Computed values

With r2SCAN+rVV10, we obtain for the reaction Te(C2H5)2(g) → TeC2H5* + C2H5* (dissociative adsorption; TeC2H5 goes to the As atom and C2H5 to the Al atom) at two bonded surface atoms (bare Al and bare As) on clean AlAs(110) (1.36 nm² cell) a Δμ<sub>⊥</sub> per cell (TS minus unreacted surface, positive toward vacuum) of 0.57 e Å and a change in the supercell's outward dipole moment upon forming the adsorbed products from the surface before the step of 0.42 e Å.